First-principles data

tetragonal ordered AlSb0.5As0.5 in P-4m2, #115 by SevenNet-l3i5 (machine-learned potential) -> incompressibility 58 GPa
rhombohedral Co3 Ir1 Si4 in R3, #146 by GFN1-xTB (tight binding) -> incompressibility 170 GPa